According to DFT-PBEsol, trigonal ordered Cd0.5Zn0.5S (P3m1) (uniaxial strain ∥ [0001]: -1%) has a mean lateral strain ε_lat of 0.317 %.